Calculated properties

ωB97X-D3(BJ) run on the gas-phase oxidative addition Ru(cymene) + CH4 → RuH(cymene)(CH3), cymene: p-cymene finished: net atomic charge of Ru in the product from Hirshfeld population analysis = 0.32 e
ωB97X-D3(BJ) run on vapor-phase conversion of RuCl2(CO)2 into Ru(NH2)2Cl2(CO)2 via N2H4 oxidative addition finished: net atomic charge of Ru in the product from Hirshfeld population analysis = 0.51 e